Computed values

Crystal	Space group	Case	Functional	Remark	Result
Nb6Ni7	R-3m	(0001) surface	RPBE	on the NbNi side of (0001), C next to Nb and Ni, O to Nb	barrier to splitting adsorbed CO2 in RPBE 0.31 eV
Ti2CoNi(110) surface	#123	-	RPBE	on (110), C next to Co, O to Ti	barrier to splitting adsorbed CO2 in RPBE 0.40 eV; transition-state energy for splitting CO2 in RPBE -1.41 eV
CaRhCu(101) surface	#62	-	RPBE	on (101), C next to Ca and Rh, O to Ca and Cu	barrier to splitting adsorbed CO2 in RPBE 1.10 eV; transition-state energy for splitting CO2 in RPBE -0.85 eV
BaPtGe3(100) surface	#107	-	RPBE	on (100), C next to Ge, O to Ba and Ge	barrier to splitting adsorbed CO2 in RPBE 1.11 eV; barrier to splitting gaseous CO2 in RPBE 0.662 eV; transition-state energy for splitting CO2 in RPBE 0.66 eV
K2SiAs2(010) surface	#72	-	RPBE	on (010), C next to Si, O to K and Si	barrier to splitting adsorbed CO2 in RPBE 1.40 eV; barrier to splitting gaseous CO2 in RPBE 0.966 eV; energy of CO2's fragments side by side in RPBE 0.95 eV; transition-state energy for splitting CO2 in RPBE 0.97 eV
HfCuGe2	P4/nmm	(112) surface	RPBE	on (112), C next to Cu, O to Hf	barrier to splitting adsorbed CO2 in RPBE 0.44 eV; barrier to splitting gaseous CO2 in RPBE 0.223 eV; transition-state energy for splitting CO2 in RPBE 0.22 eV